Calculated properties

Task: estimate the ωB97M-V//ωB97X-D3(BJ) result for gaseous IrCp(NCMe) (name: (acetonitrile)(cyclopentadienyl)iridium).
Answer: cation relaxation energy (E_rearranged − E_neutral geometry) -0.91 eV and anion relaxation energy (E_relaxed − E_neutral geometry) -0.30 eV

Task: estimate the G0W0@ωB97X-D3(BJ)//ωB97X-D3(BJ) result for gaseous SeCl(OEt) (name: chloro(ethoxo)selenium) (remark: not checked against measurements).
Answer: negative of the energy of occupied level 10 relative to vacuum, counted from the highest, degenerate levels grouped 20.5 eV, negative of the energy of occupied level 11 relative to vacuum, counted from the highest, degenerate levels grouped 21.7 eV, negative of the energy of occupied level 12 relative to vacuum, counted from the highest, degenerate levels grouped 24.6 eV, negative of the energy of occupied level 13 relative to vacuum, counted from the highest, degenerate levels grouped 25.9 eV and negative of the energy of occupied level 14 relative to vacuum, counted from the highest, degenerate levels grouped 31.8 eV

Q: What does HSE06 on r2SCAN geometries give for an O atom (bonded to 1 In, 1 Ga and 2 Zn; 2.51 Å from the defect) at an O vacancy holding one H (charge -1; as H on metal; the missing O was bonded to 2 In and 2 Zn; nearest metals Zn at 1.8 Å, In at 1.9 Å, In at 1.9 Å, Zn at 2.5 Å and Zn at 3.1 Å) in amorphous oxide with a metal composition of In:Ga:Zn = 5:1:6 (remark: such values missed their lab check; a learned potential made the glass; the structure isn't a minimum in HSE06; metals trap two of the electrons, and in HSE06 such forms are almost never as stable as charge +1)?
A: The ¹⁷O quadrupole coupling C_Q (eQV_zz/h) is -2.38 MHz.

Q: What does harmonic transition-state theory on optB88-vdW//rev-vdW-DF2 give for the reaction CCHCHO* + O* → CCHCO* + OH* on Pt(111) (remark: the same calculation in rev-vdW-DF2 missed its lab check on barriers)?
A: The base-10 logarithm of the per-site forward rate constant in s⁻¹ at 200 °C and unit coverages is -0.4, the base-10 logarithm of the per-site forward rate constant in s⁻¹ at 300 °C and unit coverages is 2.0, the base-10 logarithm of the per-site forward rate constant in s⁻¹ at 400 °C and unit coverages is 3.7 and the log10 of the backward rate constant in site⁻¹ s⁻¹ at 300 °C and unit coverages is -1.2.

Q: What does r2SCAN ΔSCF on r2SCAN+rVV10 geometries give for an O atom (in CO; bonded to C, and to 3 Ta of the surface) of reacted CO2 (split into CO (on Ta) and O (on Ta)) on bare Ta(110) slab (coverage 0.81 per nm²) (remark: other products may be lower)?
A: The O 1s core-level binding energy (CLBE, Fermi-level reference, aligned to one measured peak) is 532.33 eV.

Task: estimate the r2SCAN+rVV10 result for a loss peak (mostly the symmetric C-H stretch of CH3 bonded to N) in the infrared difference spectrum (after less before, reacting groups only, field normal to the surface, 20 cm-1 line width) of the step O-H* + (O)2Hf(NEtMe)2* → (O)3Hf(NEtMe)* + HNEtMe (earlier: Hf(NEtMe)4 binds at O-H and loses NEtMe as HNEtMe, then the grafted group loses NEtMe as HNEtMe to another O-H) on amorphous SiO₂ with 4.1 OH/nm² (1.5 nm² cell) (remark: such values missed their lab check in r2SCAN+rVV10; one small patch, and a learned potential made the glass; the product may have lower forms).
Answer: harmonic frequency 2948 cm-1

Q: What does r2SCAN+rVV10 give for the etch step (*Si)(*SiH)2SiH + Cl2(g) → (*SiH)2SiHCl + *SiCl (Cl2 breaking the Si-Si back bond) on Si(110), with one H on each top Si atom (1.25 nm² cell)?
A: The change in outward dipole moment per cell after the reaction step and removal of any gaseous product, relative to the surface before the step is -0.24 e Å.

Q: What does r2SCAN on r2SCAN+rVV10 geometries give for a Ta atom (in C10H30N5Ta; bonded to 5 N, and to O of the surface) of reacted Ta(NMe2)5 (split into C8H24N4Ta (on Hf and O) and C2H6N (on Hf)) on bare (001) surface of monoclinic HfO₂ (coverage 0.95 per nm²) (remark: the surface is metastable, as it has a lower form; includes a rearrangement of the slab; other products may be lower)?
A: The Bader charge on Ta in the ground state is 2.60 e, the Bader charge on core-ionised Ta, counting the hole's positive charge is 2.32 e and the Bader electron gain ΔN of the adsorbate in response to core ionization (overestimates the transferred charge) is 0.27.